We ran r2SCAN+rVV10 on NaLaSiSe4 (P21) and found that its crystallographic density D_x is 4.51 g/cm3, its decomposition energy (negative if stable) is -7 meV/atom and its cohesive energy per atom is 4.40 eV/atom. When zinc-blende AlN is calculated with r2SCAN+rVV10, the crystallographic density D_x is 3.27 g/cm3, the decomposition energy (negative if stable) is 24 meV/atom and the cohesive energy per atom is 5.92 eV/atom. In the lab, AlN (P63mc) shows a density of 3.3 g/cm³ (ceramic, 99% purity) and a cohesive energy of 267.8 kcal/mol. When Ni6InSbH2 (Fm-3m) (spin-unpolarized) is calculated with DFT (r2SCAN), the crystallographic density D_x is 9.43 g/cm3, the cohesive energy per atom is 3.87 eV/atom and the electronic DOS g(E_F) is 0.657 per eV per atom. When CaCu5-type SrCu5 (P6/mmm) is calculated with DFT (r2SCAN), the crystallographic density D_x is 7.16 g/cm3, the decomposition energy (negative if stable) is 0 meV/atom, the cohesive energy per atom is 3.59 eV/atom and the electronic DOS g(E_F) is 0.47 per eV per atom. When Ba3CaPo2S3 (P6_3/mcm) is calculated with DFT (r2SCAN), the crystallographic density D_x is 5.36 g/cm3, the decomposition energy (negative if stable) is 89 meV/atom, the cohesive energy per atom is 4.34 eV/atom and the electronic DOS g(E_F) is 0.29 per eV per atom. When Ba5LaBi3 (Fmmm) is calculated with DFT (PBE), the crystallographic density D_x is 6.10 g/cm3, the cohesive energy per atom is 3.14 eV/atom and the electronic DOS g(E_F) is 0.82 per eV per atom. When Pa2N2Te (P-3m1) is calculated with r2SCAN+rVV10, the crystallographic density D_x is 10.48 g/cm3, the decomposition energy (negative if stable) is 29 meV/atom, the cohesive energy per atom is 6.98 eV/atom and the electronic DOS g(E_F) is 0.55 per eV per atom. When Ta3VB8 (P6/mmm) is calculated with DFT (r2SCAN), the crystallographic density D_x is 10.61 g/cm3, the decomposition energy (negative if stable) is 46 meV/atom, the cohesive energy per atom is 7.21 eV/atom and the electronic DOS g(E_F) is 0.25 per eV per atom. When Lu3Y2Pt2Sn (I-42m) is calculated with DFT (r2SCAN), the crystallographic density D_x is 10.16 g/cm3, the decomposition energy (negative if stable) is 52 meV/atom, the cohesive energy per atom is 5.48 eV/atom and the electronic DOS g(E_F) is 0.84 per eV per atom. We ran DFT (r2SCAN) on Ba2Pd2In (Immm) and found that its crystallographic density D_x is 7.03 g/cm3, its decomposition energy (negative if stable) is 36 meV/atom, its cohesive energy per atom is 3.55 eV/atom and its electronic DOS g(E_F) is 0.58 per eV per atom. We ran r2SCAN+rVV10 on AuThN (P4/nmm) (spin-unpolarized) and found that its crystallographic density D_x is 12.28 g/cm3, its cohesive energy per atom is 6.44 eV/atom and its electronic DOS g(E_F) is 0.05 per eV per atom. When Zr2TlP (R-3m) is calculated with r2SCAN+rVV10, the crystallographic density D_x is 8.13 g/cm3, the decomposition energy (negative if stable) is 36 meV/atom, the cohesive energy per atom is 5.38 eV/atom and the electronic DOS g(E_F) is 0.35 per eV per atom. We ran DFT (PBE) on LaNi2 (P6/mmm) and found that its crystallographic density D_x is 7.31 g/cm3, its cohesive energy per atom is 4.90 eV/atom and its electronic DOS g(E_F) is 1.30 per eV per atom. When B2 ScZn (Pm-3m) is calculated with DFT (r2SCAN), the crystallographic density D_x is 4.96 g/cm3, the decomposition energy (negative if stable) is -56 meV/atom, the cohesive energy per atom is 3.16 eV/atom and the electronic DOS g(E_F) is 0.75 per eV per atom. When LaYAl2O6 (Pmc21) is calculated with DFT (r2SCAN), the crystallographic density D_x is 5.93 g/cm3 and the cohesive energy per atom is 6.83 eV/atom. We ran DFT (r2SCAN) on InZrF7 (P42nm) and found that its crystallographic density D_x is 4.35 g/cm3, its decomposition energy (negative if stable) is 29 meV/atom and its cohesive energy per atom is 5.05 eV/atom.